Q: What does B2GP-PLYP-D3(BJ)//ωB97X-D3(BJ) give for gaseous SH(NEt2) (name: (diethylamido)hydridosulfur) (remark: not checked against measurements)?
A: The vertical IP is 8.90 eV, the adiabatic ionization potential is 7.49 eV, the adiabatic electron affinity (AEA) with the anion as a loose complex of fragments is 0.16 eV and the anion vertical detachment energy (anion consists of loosely bound fragments) is 2.57 eV.

Task: estimate the B2GP-PLYP-D3(BJ)//ωB97X-D3(BJ) result for gaseous SiH3 (name: silyl radical) (remark: not checked against measurements).
Answer: vertical IP 8.80 eV, vertical electron affinity (VEA) 0.78 eV and vertical detachment energy (VDE) of the anion 1.74 eV

Task: estimate the ωB97M-V//ωB97X-D3(BJ) result for gaseous thiophene.
Answer: vertical IP 8.97 eV and adiabatic ionization potential 8.72 eV

Q: What does r2SCAN-D4//ωB97X-D3(BJ) give for gaseous SeMe(NHMe) (name: methyl(methylamido)selenium) (remark: not checked against measurements)?
A: The vertical IP is 8.34 eV and the adiabatic ionization potential is 7.33 eV.

Q: What does ωB97M-V//ωB97X-D3(BJ) give for gaseous GeCl4(PMe3) (name: tetrachloro(trimethylphosphine)germanium) (remark: not checked against measurements)?
A: The vertical IP is 9.48 eV, the adiabatic ionization energy (cation is a weakly bound complex of fragments) is 7.43 eV, the vertical electron affinity (VEA) is 0.62 eV, the adiabatic electron affinity (AEA) is 1.79 eV and the vertical detachment energy (VDE) of the anion is 2.86 eV.

Q: What does B2GP-PLYP-D3(BJ)//ωB97X-D3(BJ) give for gaseous Sc(NCO)3 (name: tris(isocyanato)scandium) (remark: not checked against measurements)?
A: The vertical IP is 10.58 eV, the adiabatic ionization potential is 10.43 eV, the vertical electron affinity (VEA) is 1.54 eV, the adiabatic electron affinity (AEA) is 1.86 eV and the vertical detachment energy (VDE) of the anion is 2.28 eV.

Task: estimate the ωB97M-V//ωB97X-D3(BJ) result for gaseous Ru(CO)5 (name: pentacarbonylruthenium) (remark: not checked against measurements).
Answer: vertical IP 8.44 eV, adiabatic ionization potential 7.39 eV, adiabatic electron affinity (AEA) 0.56 eV and vertical detachment energy (VDE) of the anion 1.77 eV

Q: What does r2SCAN-D4//ωB97X-D3(BJ) give for gaseous SiHF2 (name: difluorosilyl radical) (remark: not checked against measurements)?
A: The vertical IP is 9.75 eV, the vertical electron affinity (VEA) is 0.88 eV and the vertical detachment energy (VDE) of the anion is 2.06 eV.

Task: estimate the PBE0-D3(BJ)//ωB97X-D3(BJ) result for gaseous Zn(OiPr)2 (name: diisopropoxozinc) (remark: not checked against measurements).
Answer: vertical IP 9.06 eV, adiabatic ionization potential 8.77 eV, adiabatic electron affinity (AEA) 0.45 eV and vertical detachment energy (VDE) of the anion 1.77 eV

Q: What does PBE0-D3(BJ)//ωB97X-D3(BJ) give for gaseous InCl2(OSiH3) (name: dichloro(siloxo)indium) (remark: not checked against measurements)?
A: The vertical IP is 10.74 eV, the vertical electron affinity (VEA) is 1.14 eV, the adiabatic electron affinity (AEA) is 2.41 eV and the vertical detachment energy (VDE) of the anion is 3.49 eV.

Q: What does CCSD(T)//ωB97X-D3(BJ) give for gaseous CoH2 (name: cobalt dihydride) (remark: not checked against measurements; lacks the spin-orbit correction)?
A: The vertical IP is 10.06 eV.

Task: estimate the B2GP-PLYP-D3(BJ)//ωB97X-D3(BJ) result for gaseous Co(OMe)2 (name: dimethoxocobalt) (remark: not checked against measurements).
Answer: vertical IP 8.87 eV and adiabatic ionization potential 8.45 eV

Q: What does r2SCAN-D4//ωB97X-D3(BJ) give for gaseous SnHCl3 (name: trichlorohydridotin) (remark: not checked against measurements)?
A: The vertical IP is 11.07 eV, the adiabatic ionization potential is 10.72 eV, the vertical electron affinity (VEA) is 0.53 eV, the adiabatic electron affinity (AEA) is 2.01 eV and the vertical detachment energy (VDE) of the anion is 3.22 eV.

Q: What does ωB97M-V//ωB97X-D3(BJ) give for gaseous GeH2(iPr) (name: dihydrido(isopropyl)germanium) (remark: not checked against measurements)?
A: The vertical IP is 7.86 eV, the adiabatic ionization potential is 7.02 eV, the vertical electron affinity (VEA) is 0.88 eV, the adiabatic electron affinity (AEA) is 1.53 eV and the vertical detachment energy (VDE) of the anion is 2.00 eV.

Q: What does ωB97M-V//ωB97X-D3(BJ) give for gaseous Mn(OAc)2 (name: bis(acetato)manganese) (remark: not checked against measurements)?
A: The vertical IP is 9.73 eV and the adiabatic ionization potential is 8.12 eV.

Q: What does r2SCAN-D4//ωB97X-D3(BJ) give for gaseous CrOBr (name: bromooxochromium) (remark: not checked against measurements)?
A: The vertical IP is 9.13 eV, the vertical electron affinity (VEA) is 1.71 eV, the adiabatic electron affinity (AEA) is 1.92 eV and the vertical detachment energy (VDE) of the anion is 2.13 eV.